fcc RuH was studied in r²SCAN, where its lattice constant a equals 3.970 Å, its density equals 10.84 g/cm³, its mean distance to the nearest neighbour equals 1.985 Å and its shortest distance between two atoms equals 1.985 Å.